DFT results

compound & symmetry & method & remark & enthalpy of formation [eV per atom] \\
\hline
GaAl3P2Sb2 & Amm2 & r²SCAN & - & -0.40 \\
Na3TaSe3Te & Cmc2_1 & PET-OMat-S (machine-learned potential) & - & -0.89 \\
Ti6AlSn & Pmm2 & PET-OMAD-S (machine-learned potential) & - & -0.30 \\
Ba2Zn7Cd & P-4m2 & PET-OMat-S (machine-learned potential) & doubtful: it relaxed to a cell whose proportions differ from the given one's by over 8% & -0.20 \\